DFT results

1. BaP2TeO8 (R32): r2SCAN meta-GGA main component V_zz of the EFG tensor at Te -1.84 ×10²¹ V/m², asymmetry parameter η of the Te EFG tensor 0.00
2. CsHg2MnCl8 (P-1): r2SCAN+U+rVV10 electron DOS mass m_de 7.0 m₀, N_C (300 K) 4.6e+20 cm^-3, ΔE to next CB (same spin) 1.59 eV, hole effective mass m_h* 8.7 m₀, hole DOS mass m_dh 10 m₀, N_v at 300 K 8.1e+20 cm^-3